- La3LuSc2O9 (space group P3m1), biaxially strained by -3% in the (0001) plane, cell otherwise fixed: B3PW91 calculated electronic band gap 4.81 eV
- AlO (space group Imm2), -1% (010) biaxial strain: PBE0 calculated electronic band gap 3.80 eV
- BaZnGe2O6 (space group R-3), fixed SrZnGe2O6 cell: mBJ calculated electronic band gap 5.31 eV
- Zr2RuPt3Si4 (space group P-4m2), at a pressure of 10 GPa: r2SCAN+rVV10 calculated electronic band gap 0.00 eV